Simulation summary

Task: estimate the r2SCAN+rVV10 result for cation-codoped polar orthorhombic Hf<sub>0.5</sub>Zr<sub>0.5</sub>O<sub>2</sub> containing Gd (3.12% of cation sites) and Ta (3.12% of cation sites) (fully relaxed Hf<sub>15</sub>Zr<sub>15</sub>GdTaO<sub>64</sub> supercell, one special quasi-random structure).
Answer: effective number of nearest neighbors of Gd 6.8, average bond length of Gd 2.286 Å, effective number of nearest neighbors of Hf 6.8, average bond length of Hf 2.134 Å, effective number of nearest neighbors of Zr 6.7 and average bond length of Zr 2.145 Å